compound  symmetry  case  functional  remark  result
Zn2Cd2S2SeTe  C2  1 + 1 superlattice  Stillinger-Weber (force field)  -  bulk modulus 66 GPa
ordered Sn$_{0.5}$Si$_{0.5}$O$_2$  Cmmm  -  HSE06+BSE  -  reflectance at 589 nm 10.34 %; refractive index at 589 nm 1.948
Zr$_8$TeSe$_2$S  Cm  1/1 superlattice  HSE06  -  calculated band gap 0.00 eV
Ga$_3$Al$_3$Pt$_2$Co$_4$  Pmmm  2/2 superlattice  SevenNet-0 (machine-learned potential)  doubtful: it relaxed to a cell whose proportions differ from the given one's by over 8%  energy of formation -0.58 eV per atom
LaCo  P63/mmc  -  MVS  -  density of states within about 0.4 eV of the Fermi level 0.702 states/eV per atom; spin polarisation near the Fermi level -2.93 %; largest spin moment on one atom 1.037 μB
ordered Mo$_{0.5}$W$_{0.5}$N  P-6m2  4/4 superlattice  r2SCAN  -  density 12.54 g/cm³; mean distance to the nearest neighbour 2.178 Å; lattice constant a 2.863 Å; lattice constant c 22.97 Å; mean distance from W to its 6 nearest neighbours 2.186 Å; mean distance from Mo to its 6 nearest neighbours 2.193 Å
SiGeS4  I-4  1 + 1 superlattice  PBEsol  -  shear modulus (Hill average) 16.58 GPa; Young's modulus (Hill average) 40.39 GPa; highest zone-centre vibration of the computed cell 522.6 cm⁻¹; Poisson's ratio (Hill average) 0.218; longitudinal speed of sound in a polycrystal 4.042 km/s; transverse speed of sound in a polycrystal 2.427 km/s
Pb$_2$Ca$_2$AsP  P4mm  -  HSE06  -  elastic constant C33 69.19 GPa; elastic constant C44 20.10 GPa; highest zone-centre vibration of the computed cell 312.1 cm⁻¹; Poisson's ratio (Hill average) 0.273; longitudinal speed of sound in a polycrystal 3.516 km/s; transverse speed of sound in a polycrystal 1.965 km/s
FeCo2Pt2Pd3  I4mm  1 + 1 superlattice  PBEsol+DMFT  -  largest lasting moment of a d shell in the paramagnet 2.785 μB; largest instantaneous moment of a d shell 2.946 μB
Ni$_2$MnNb  I4/mmm  -  WC  -  density of states within about 0.4 eV of the Fermi level 0.820 states/eV per atom; spin polarisation near the Fermi level -28.93 %; largest spin moment on one atom 2.347 μB
InCdSr$_4$Si$_2$  Pmm2  1/1 superlattice  r2SCAN  -  energy of formation -0.45 eV per atom
CaLiCl$_3$  R3c  -  HSE06  -  volume 23.7 Å³ per atom